Calculated properties

MgYNO (Pca21) / mBJ / calculated bandgap 1.8 eV